{"formula": "monoclinic HfO2", "case": "C_i, total magnetic moment 1 μB for q = +1 and 0 μB for q = 0", "xc": "HSE06", "remark": "the host also self-traps holes; such values missed their lab check", "PL band width W(0 K) for hole capture by the 0 state [eV]": 0.61}
{"formula": "beta-Si3N4", "case": "Va_Si, total magnetic moment 1 μB for q = -1 and 0 μB for q = -2", "xc": "HISS", "remark": "such values missed their lab check", "PL FWHM (0 K, electron capture, initial charge -1) [eV]": 0.68, "PL band width W(0 K) for hole capture by the -2 state [eV]": 0.58}
{"formula": "4H-SiC", "sg": "P63mc, hexagonal", "case": "W_i, total magnetic moment 0 μB for q = +2 and 1 μB for q = +1", "xc": "HISS", "remark": "such values missed their lab check", "PL FWHM (0 K, electron capture, initial charge +2) [eV]": 0.32, "PL band width W(0 K) for hole capture by the +1 state [eV]": 0.30}
{"formula": "diamond cubic Si", "sg": "Fd-3m", "case": "Se on Si's site next to interstitial O, net spin 0 μB at charge +2 and 1 μB at charge +1", "xc": "r2SCAN", "remark": "such values missed their lab check", "PL FWHM (0 K, electron capture, initial charge +2) [eV]": 0.07, "PL band width W(0 K) for hole capture by the +1 state [eV]": 0.08}
{"formula": "wurtzite gallium nitride", "sg": "P6_3mc, #186", "case": "substitutional technetium impurity at the gallium site, total magnetic moment 2 μB for q = +2 and 1 μB for q = +1", "xc": "DD-r2SCAN", "remark": "such values missed their lab check", "PL FWHM (0 K, electron capture, initial charge +2) [eV]": 0.40, "PL band width W(0 K) for hole capture by the +1 state [eV]": 0.40}
{"formula": "alpha-quartz SiO2", "sg": "P3221, trigonal", "case": "Cu_Si, total magnetic moment 4 μB for q = +1 and 3 μB for q = 0", "xc": "DD-r2SCAN", "remark": "the same atoms are lower as another defect; such values missed their lab check", "PL band width W(0 K) for hole capture by the 0 state [eV]": 0.59}
{"formula": "monoclinic ZrO2", "sg": "P21/c, monoclinic", "case": "Ru_Zr, total magnetic moment 2 μB for q = 0 and 1 μB for q = -1", "xc": "DD-r2SCAN", "remark": "the host also self-traps holes; such values missed their lab check", "PL band width W(0 K) for hole capture by the -1 state [eV]": 0.53}